Compound; Symmetry; System; Method; Ideal shear stress τ_max [GPa]; Critical shear strain γ_c at peak stress [%]
intermetallic HoFeCo; Imma; plane: (0 1 1), along: 1 0 0; DFT-r2SCAN; 13.6; 55